Crystal & Space group & Method & Remark & ΔE$_f$ [eV per atom] \\
\hline
ordered RbLiZn$_{0.5}$Cd$_{0.5}$Se$_2$ & C222 & r²SCAN & - & -1.2 \\
AgIn$_5$S$_8$ & P$\bar{4}$2m & SCAN & doubtful: it includes the strain energy of another functional's geometry & -0.7 \\
Ta3V2W & Cmmm & HSE & - & 0.0 \\
LuO$_6$SbSr$_2$ & C2/m & MS0 & - & -2.9 \\
Ta$_4$V & R$\bar{3}$m & PET-OMAD-S (machine-learned potential) & - & 0.0 \\
As$_2$Ga$_2$InN & Cm & LDA & - & -0.2 \\
AuCaGa$_2$Pd & I$\bar{4}$m2 & LDA & - & -0.7 \\
C$_2$NbTa$_2$ & R$\bar{3}$m & LDA & - & -0.7 \\